r²SCAN run on periclase (MgO), C_O, charge -2 (remark: such values missed their lab check, which had only other elements; the frozen core may make Mg's shifts 10 to 20% too large) finished: Mg 2p binding-energy shift from the defect-free crystal in the initial-state approximation (average of 6 atoms 2.1 Å from the defect center) = -1.83 eV